With r²SCAN, we obtain for the (11-20) surface plane of ordered Mo0.5W0.5N [P-6m2, no. 187] (8.5 Å film) a mean distance to the closest neighbouring atom of 2.114 Å, a slab thickness d between the centres of the outermost atoms of 7.046 Å and a closest atom–atom distance of 2.059 Å.
With r²SCAN, we obtain for ScTlS2 [P63/mmc] a volume of 23.2 Å³ per atom.
Calculations on a neutral vacant O site (Vac_O) (next to 2 Al and 1 Sc) in ScAl3O6 (scandium aluminum oxide) [Cm, no. 8] (30-atom cell) with GGA-PBE yield an average outward breathing displacement of the defect's nearest neighbours of -0.018 Å and a maximum host-atom displacement Δr_max of 0.138 Å.
Calculations on the (11-20) surface of NaBiS2 [R-3m] (8.0 Å film) with PBE+D3(BJ) yield an IP of 4.74 eV.
Calculations on ordered Hf0.5Zr0.5C [R-3m, no. 166] with MACE-MPA-0 (machine-learned potential) yield a formation energy from the elements of -0.95 eV/atom.
Calculations on Bi4S4ICl3 [Pm, no. 6] with HSE06@PBE yield a calculated electronic band gap of 2.39 eV.
With LAK, we obtain for substitutional Ge on the Al site (Ge_Al) in GaAlO3 (gallium aluminum oxide) [R3c, no. 161] (25% Ge) a total spin magnetic moment of the cell of 0.972 μ_B and a largest atomic spin magnetic moment of 0.376 μ_B.
Calculations on the (11-20) surface plane of Ga2AlSb3 (gallium aluminum antimonide) [P3m1, no. 156] (4.4 Å film) with HSE06@PBE yield an electron affinity of 3.59 eV.
Calculations on Li16BC15 [Fmm2, no. 42] with GGA-PBEsol yield a largest atomic spin magnetic moment of 0.135 μ_B.
Calculations on TiCoGe (titanium cobalt germanide) [P31m, no. 157] with GGA-PBE yield a DOS within ~0.4 eV of EF of 0.800 states/eV per atom, a spin polarization P close to the Fermi level of 5.21 % and a largest atomic spin magnetic moment of 0.289 μ_B.
Calculations on NaCrN2 (sodium chromium nitride) [I-42d, no. 122] with r²SCAN yield a DOS within ~0.4 eV of EF of 0.256 states/eV per atom, a spin polarization P close to the Fermi level of 96.74 % and a largest atomic spin magnetic moment of 1.313 μ_B.
With HSE, we obtain for the (010) surface of SnGeSb2Te5 [Cm] (12.4 Å film) a calculated Eg (direct) of 0.910 eV.